DFT results

Crystal  Symmetry  Case  Functional  Remark  Result
gaseous YOF  -  name: fluorooxoyttrium  ωB97M-V//ωB97X-D3(BJ)  not checked against measurements  first vertical ionization energy 9.02 eV; adiabatic ionization energy 8.44 eV; electron affinity (vertical) 1.06 eV; adiabatic electron affinity EA_ad 1.12 eV; first VDE of the corresponding monoanion 1.19 eV
single gas-phase pair of neutral Cl and Bi atoms  -  lowest-energy state found, classical scattering from the repulsive branch, as a function of c.m. collision energy  scalar-relativistic MP2  not checked against measurements  cross section for momentum transfer at an energy of 100 eV 4.84 Å²; cross section for momentum transfer at an energy of 300 eV 2.93 Å²; cross section for momentum transfer at an energy of 1000 eV 1.55 Å²; cross section for momentum transfer at an energy of 3000 eV 0.788 Å²
GeSi3  P-4m2, tetragonal  Na_Si defect, ordered alloy, 2g site coordinated by 2 Si and 2 Ge, mean distance 2.38 Å  hybrid DFT (HSE06)  this method missed its lab check on levels  luminescence band width at room temperature for capture of an electron by the defect with charge +1 0.23 eV
ZnInGaO4  R3m  Ir on Zn's site  r2SCAN with HSE06 band edges  an unsure finite-size correction  ZPL position for electron capture by a center of charge +3 1.69 eV; Franck–Condon relaxation energy on electron trapping by the +3 charge state 1.00 eV; average phonon energy for electron capture in charge state +3 64 meV; lower bound to the Huang-Rhys S factor for electron capture at a centre in charge state +3 15.7; classical electron capture barrier ΔE_b (initial charge +3) 0.12 eV; luminescence band width at room temperature for capture of an electron by the defect with charge +3 0.65 eV
SiMe3(NMe2) adsorbed on α-cristobalite SiO2(101) with 4.9 Si-CH3 per nm²  -  coverage 0.61 per nm², intact  CCSD(T)-corrected RPA+rSE//r2SCAN+rVV10  not checked against measurements  adsorption energy, negative when adsorption is favourable -0.38 eV
MgO  Fm-3m  C migration by the interstitial mechanism, path: the lowest for long-range travel, charge 0  DFT (PBEsol)  the supercell may bias an open shell's anisotropy; not checked against measurements  dE_m/dε for in-plane biaxial strain, (001) plane (ε > 0 in tension, min. over orientations) -175 meV/%; maximum ∂E_m/∂ε_biax over orientations, (001) plane, tensile strain positive 70 meV/%; lower limit over orientations of the slope of hopping barrier versus tensile strain, uniaxial loading along [110] -124 meV/%; maximum strain derivative of the migration barrier over orientations, uniaxial stress along [110] (tensile strain positive) 33 meV/%
wurtzite-phase ZnO  -  (0001) film, 0% biaxial strain, homogeneous polarization switching via the h-BN-like structure  HSE06 on r2SCAN+rVV10 geometries  not checked against measurements  ΔE_sw (switching barrier) 286.3 meV per formula unit
an isolated pair of neutral Ga and Ir atoms  -  lowest electronic state found, head-on collision, by centre-of-mass energy  scalar-relativistic CCSD(T)  not checked against measurements; lacks spin-orbit coupling, which matters here  classical turning point at 1 eV 1.789 Å; classical turning point at 3 eV 1.718 Å; classical turning point at 10 eV 1.571 Å; classical turning point at 30 eV 1.374 Å; classical turning point at 100 eV 1.123 Å
reaction RuO(dmpd)* → Ru(dmpd)* + O* on Ru(10-15)  -  dmpd: 2,4-dimethylpentadienyl  r2SCAN+rVV10//rev-vdW-DF2  the same calculation in rev-vdW-DF2 missed its lab check; the barrier may be too low, as DFT didn't follow the whole path  activation energy (E_a) relative to the adsorbed reactant state 0.41 eV
vacuum-separated ZrO2 (011) slab containing 4 cation planes and constructed from the non-centrosymmetric orthorhombic structure (space group Pca2_1)  -  polar axis along c, 3 H2O adsorbed on each surface and 1 H⁺ transferred from the positive to the negative surface per 38 Å² cell  r2SCAN+rVV10  not checked against measurements; rough, as the bare film leaves this phase  E_ads(H2O) per cell vs. the bare slab (negative = favourable) -7.219 eV
L12 TaIr3  Pm-3m  -  TASK  not checked against measurements  Sharvin conductance per unit area through the (001) plane 0.561 ×10¹⁵ S/m²; Sharvin conductance per unit area through the (110) plane 0.533 ×10¹⁵ S/m²; Sharvin conductance per unit area through the (111) plane 0.545 ×10¹⁵ S/m²; ballistic conductance per area, mean over all planes 0.546 ×10¹⁵ S/m²
clean copper (111) surface  -  reaction BuPO3H2 → C4H10O3P* + H* (by C-H scission; BuPO3H2 = butylphosphonic acid), 1.48 nm² surface unit cell  rev-vdW-DF2//r2SCAN+rVV10  r2SCAN+rVV10 missed its lab check on barriers  activation barrier relative to the adsorbed state 1.62 eV; apparent barrier (transition state vs. separated reactants) 0.59 eV